{"compound": "VRe6B3", "space_group": "P63mc", "method": "r2SCAN meta-GGA", "K0 [GPa]": 366}